With DFT (r2SCAN), we obtain for VPaB2 (space group Pnma, orthorhombic) a theoretical density of 10.05 g/cm³, an E_hull (compound itself excluded from the hull) of 232 meV per atom, a cohesion energy of 6.34 eV/atom and a density of states at the Fermi level of 0.66 per eV per atom. With r²SCAN+rVV10, we obtain for WSi2P4 (space group R3m, rhombohedral) a theoretical density of 4.64 g/cm³, an E_hull (compound itself excluded from the hull) of -9 meV per atom and a cohesion energy of 4.89 eV/atom. Calculations on CuTe2I (space group P2_1/c, monoclinic) with HSE06+D3 yield a total magnetic moment per atom of 0.00 μ_B/atom. Calculations on Tl2PbHfSe4 (space group C2/c) with r²SCAN+rVV10 yield an E_form of -0.95 eV/atom. Calculations on Mo4NbHf (space group F-43m, cubic) with DFT (r2SCAN) yield an E_form of -0.06 eV/atom. With r²SCAN+D4, we obtain for CNBr (space group Pmmn, orthorhombic) a ⁷⁹Br NQR frequency of 354.88 MHz. With r²SCAN+rVV10, we obtain for AlLiCs2Br6 (space group Fm-3m, cubic) an E_form of -1.71 eV/atom. With PBEsol, at 300 K with vibrations, we obtain for AlLaCa2O5 (space group P4mm, tetragonal) a PBEsol volume at 300 K including vibrational effects of 12.78 Å^3/atom. With DFT (r2SCAN), we obtain for B2 TiRu (space group Pm-3m) a logarithmic average phonon frequency ω_log in r2SCAN of 26.6 meV and a product λ⟨ω²⟩ of EPC constant and mean square phonon frequency of 105 meV². Calculations on KSbO2 (space group C2/c, monoclinic) with DFT (r2SCAN) yield an ε_∞ of 3.54, a frequency of the lowest Γ-point optical mode of 67 1/cm, a highest Γ-point phonon frequency including LO–TO splitting of 657 1/cm, a lowest polar phonon frequency of 111 1/cm and a static birefringence of 1.61. Calculations on ZrHgO3 (space group R-3c, rhombohedral) (temperature: 300) with Boltzmann equation in PET-MAD, on a structure that the potential relaxed and DFT didn't yield a κ_C/(κ_P + κ_C) at 300 K (phonon BTE, ML potential) of 7 %, a Γ_4ph/Γ_total of heat-carrying modes (300 K, BTE, ML potential) of 11 % and a phonon mean-free-path at a normalised accumulated thermal conductivity of 0.5 at 300 K (Peierls–Boltzmann equation, ML interatomic potential) of 9.1 nm. Calculations on PtMgI6 (space group P-31m, trigonal) with optB86b-vdW yield an E_form of -0.45 eV/atom.